Simulation summary

DD-PBE0 on HSE06 geometries run on 4H-SiC (P63mc), Os on Si's site, 4H polytype, charge -1, spin 1/2, on the hexagonal site of Si, about Cs symmetry, nucleus: C with 3 Si at 1.85 to 1.88 Å and 1 Os at 2.00 Å, 2.0 Å from the atom with the most spin, mean of 2 alike finished: isotropic ¹³C hyperfine coupling constant = -8.09 MHz, dipolar ¹³C hyperfine coupling constant T (A∥ = a_iso + 2T) = 2.93 MHz, Voronoi spin population of the atom = 0.038 electrons